Task: estimate the r2SCAN+U+rVV10 result for RbCoVCl6 (C2).
Answer: site-resolved magnetic moment (Co) 2.67 μ_B and site-resolved magnetic moment (V) -1.75 μ_B